Ni3O8 in R-3, N substituting for O (4-fold site), 1 in 24 by HISS (remark: not the ground state) → net spin moment of the cell 11 μB, largest spin moment on one atom 1.655 μB
HfNb2Al2 in P4/mbm, Ge substituting for Al, 1 in 12 by r²SCAN → substitution energy -0.93 eV
HfAgZn in P4/nmm by SevenNet-0 (machine-learned potential) (remark: doubtful: it relaxed to a cell whose proportions differ from the given one's by over 8%) → formation energy -0.12 eV per atom
BaOsCoO6 in P312 by PBEsol → formation energy -1.59 eV per atom
AgCu4 in I4/mmm, (110) surface, 5.6 Å film by HSE06 (remark: doubtful) → density of states within about 0.2 eV of the Fermi level 0.257 states/eV per atom
YCu4Ga8 in C2/m, neutral Cu-site vacancy, 26-atom cell by HSE12s → density of states within about 0.4 eV of the Fermi level 0.251 states/eV per atom
MgAg6Al in P4/mmm, neutral Ag vacancy (site 1 of 2), 32-atom cell, from the pure elements by LDA (remark: doubtful: it includes the strain energy of another functional's geometry) → formation energy 1.11 eV
CaMgAgAu4 in I-4m2 by PBEsol → volume 18.9 Å³ per atom
Cu2ZnAlSe4 in I-42m, Ga substituting for Al, 1 in 4 by r2SCAN+rVV10+SOC → substitution energy 0.68 eV
KRbCoF6 in F-43m by TM → density of states within about 0.4 eV of the Fermi level 0.467 states/eV per atom, spin polarisation near the Fermi level -97.33 %, largest spin moment on one atom 0.773 μB
L21 ScPd2Al, Si substituting for Al, 1 in 8 by r²SCAN → density of states within about 0.4 eV of the Fermi level 0.468 states/eV per atom
Nb2CuCS2 in P3m1, neutral Cu-on-S antisite (6-fold site), 24-atom cell by LDA → density of states within about 0.4 eV of the Fermi level 0.278 states/eV per atom
CoCu6Al in R-3m, Au substituting for Co, 1 in 4 by PBEsol → density of states within about 0.4 eV of the Fermi level 0.575 states/eV per atom, spin polarisation near the Fermi level -40.75 %, net spin moment of the cell 4.151 μB, largest spin moment on one atom 1.379 μB
W2S2SeTe in Cm, 2D sheet, 2 layers by r2SCAN+D3(BJ) → cleavage energy 0.51 J/m²
AgIn4 (001) in I4/m, 9.8 Å film by optB86b-vdW (remark: doubtful: the cells may differ in a second way, such as a distortion that only some of them made, so their differences needn't come from the stated change) → work function 4.08 eV
MgPt2Ni in P4/mmm, neutral Mg-site vacancy, 32-atom cell by HSE06 → largest spin moment on one atom 1.401 μB
strontium digermanide in R-3m by PBEsol → computed gap between filled and empty levels 0.000 eV
ZrNiAl in P-62m, (10-10) surface, 5.9 Å film by r²SCAN → mean distance to the nearest neighbour 2.521 Å, distance between the film's outermost nuclei 4.535 Å, shortest distance between two atoms 2.404 Å
BeB2C2 in Pmmn, neutral C-site vacancy (site 2 of 3), 40-atom cell, from the pure elements by SCAN+rVV10 (remark: doubtful: it includes the strain energy of another functional's geometry) → formation energy 4.99 eV
Hf2Zr2C3 in P-1, (001) surface, 16.8 Å film by PBEsol → density of states within about 0.2 eV of the Fermi level 0.530 states/eV per atom
Cu2Au3Sn in P1 by PET-OMAD-S (machine-learned potential) (remark: doubtful: the cells may differ in a second way, such as a distortion that only some of them made, so their differences needn't come from the stated change) → volume 16.2 Å³ per atom
Al3NPAs in P1, Si substituting for P (site 2 of 2), 1 in 8 by HSE06 → computed gap between filled and empty levels 0.000 eV
χ-WCo3, Sr substituting for W, 1 in 6 by r²SCAN → density of states within about 0.4 eV of the Fermi level 0.762 states/eV per atom, spin polarisation near the Fermi level -37.30 %, net spin moment of the cell 9.369 μB, largest spin moment on one atom 0.773 μB
Fe5AlSi4 (101) in P4/mmm, 5.4 Å film by PBEsol+DMFT → computed band gap 0.00 eV